The (100) surface plane of NaGaGeO₄ (I4̄, no. 82) was studied in DFT (r2SCAN), where its ionization energy equals 7.2 eV. Within DD-r2SCANH with spin-orbit coupling, CuMgInTe₃ (Cm, no. 8) is found to have an excess of the least direct gap over the band gap by DD-r2SCANH of 0.00 eV. Within r2SCAN+U+rVV10, Cu(NO₃)₂ (Cmc2₁, no. 36) is found to have a bulk modulus of 23 GPa. Within DFT (r2SCAN), Ti8O15 (P-1) (remark: the magnetic order is undecided) is found to have a largest atomic moment of 0.29 μB, a magnetisation of 0.10 T and a size of the spin polarisation at Fermi level of 96 %. LiNiSn (Pmmn, no. 59) was studied in DFT (r2SCAN), where its density equals 6.90 g/cm³, its energy above competing phases equals 79 meV/atom, its cohesive energy equals 3.40 eV/atom and its states at Fermi level equals 0.35 per eV per atom. Within r2SCAN+U, MnAs₂O₄ (P4₂/mbc, no. 135) is found to have a computed least direct gap of 2.33 eV and a computed band gap with spin-orbit coupling of 2.33 eV. Within r2SCAN+rVV10, Sn3As2Te2S4 (R-3m) is found to have a density of 5.42 g/cm³, an energy above competing phases of 87 meV/atom and a cohesive energy of 3.33 eV/atom. Na₂ThOs₄Si₂P₂ (P4/nmm, no. 129) was studied in DFT (r2SCAN), where its volume equals 18 Å³ per atom. La₂GeTe (P4₂/mmc, no. 131) was studied in r2SCAN+rVV10, where its formation energy equals -1.5 eV per atom. BaSi4O9 (Pbcm) was studied in hybrid DFT (HSE06), where its computed band gap equals 6.7 eV. Within DFT (r2SCAN), Bi₂Co₂O₇ (Fd3̄m, no. 227) is found to have a volume of 11 Å³ per atom. Within r2SCAN, of the electrons alone, at long wavelengths, pyrochlore Sc₂Si₂O₇ is found to have a birefringence of 0.000 and a refractive index of 2.028. In the lab, Sc2Si2O7 (thortveitite, C2/m) shows a refractive index of 1.756 (single crystal, at 589 nm, least principal value). Within DFT (r2SCAN), the (103) surface plane of Th₃As₂Se (Immm, no. 71) is found to have an adsorption energy of whole CO in r2SCAN of -1.43 eV. Ta2Re3Si (P63/mmc) was studied in DFT (r2SCAN), where its magnetic moment equals 0.0 μB per atom. CdV₂F₁₂ (P2₁, no. 4) was studied in r2SCAN+U+rVV10, where its magnetic moment equals 0.0 μB per atom. Within DFT (r2SCAN), MoIr₂ (P2₁/m, no. 11) is found to have a shear modulus of 206 GPa and a Young's modulus of 518 GPa. Within DFT (r2SCAN), TiNi₂Pt₁₀Zn₃ (P4/mmm, no. 123) is found to have a largest atomic moment of 0.88 μB, a magnetisation of 0.00 T, a size of the spin polarisation at Fermi level of 0.00 % and a lead of parallel spins over the best other order of -6 meV per magnetic atom. Within DFT (r2SCAN), a neutral vacancy on the oxygen sublattice (V_O) in Zn₂SiO₄-I is found to have a change of the net moment by a vacancy of 0.00 μB. Within DFT (r2SCAN), the (111) surface plane of Ca₂PtSi₃ (Fmmm, no. 69) is found to have a work function of 3.9 eV. BaTbPt₄ (F4̄3m, no. 216) was studied in DFT (r2SCAN), where its formation energy equals -0.9 eV per atom. Within DFT (r2SCAN), LiPr₄AgO₈ (Cmmm, no. 65) is found to have a volume of 14 Å³ per atom. A neutral vacancy on the nitrogen sublattice (V_N) in BaHf₄N₆ (Cmmm, no. 65) (N-rich limit) was studied in DFT (r2SCAN), where its formation energy equals 4.0 eV. TiAs₂O₅ (C2, no. 5) was studied in hybrid DFT (HSE06), where its magnetic moment equals 0.0 μB per atom. Within DFT (r2SCAN), the (210) surface plane of ZrNbN₂ (P4/nmm, no. 129) is found to have a surface energy of 1.8 J/m². The (0001) surface plane of Zr₅N₆ (P3̄m1, no. 164) was studied in DFT (r2SCAN) (remark: on (0001), O next to Zr, H to N), where its energy of H2O's fragments side by side in r2SCAN equals -1.10 eV. TaWCN (P6̄, no. 174) was studied in DFT (r2SCAN), where its formation energy equals -0.6 eV per atom. Within r2SCAN+rVV10, Cu₂Al₂Si₅Se₈S₂ (C2, no. 5) is found to have a computed band gap of 1.4 eV. Within DFT (r2SCAN), MnIr₄Ga₃ (Fd3̄m, no. 227) is found to have a formation energy of -0.5 eV per atom. Within r2SCAN+rVV10, the (0001) surface plane of CsLaThGeS₂ (P3m1, no. 156) (remark: may be polar) is found to have a surface energy of 0.5 J/m². Within DFT (r2SCAN), V₅O₁₂ (P1̄, no. 2) is found to have a computed least direct gap of 0.10 eV. Within hybrid DFT (HSE06), Ba₂TiGeO₆ (Fm3̄m, no. 225) is found to have a computed least direct gap of 4.24 eV, a computed band gap with spin-orbit coupling of 4.19 eV, a density of 6.69 g/cm³ and an energy above competing phases of 102 meV/atom. Within r2SCAN+U, Mg₂HfTiO₆ (R3̄, no. 148) is found to have a volume of 11 Å³ per atom.